First-principles data

Formula	Theory	Remark	Segregation energy from its most stable site in bulk Cu (negative if bound) [eV]
Cl diffusion along the Σ27 (115)[1-10] symmetric tilt grain boundary in fcc Cu	DFT (PBEsol)	the same calculation in r2SCAN missed its lab check	-0.43